- TaNbP2 (Imm2), Imm2 order with 33% unlike pairs: DFT-r2SCAN formation energy from the elements -1.06 eV atom⁻¹
- Pb3ZrTi2O9 (Cmmm), at 5 GPa: MACE-MPA-0 (machine-learned potential) V/N 13.0 Å³ per atom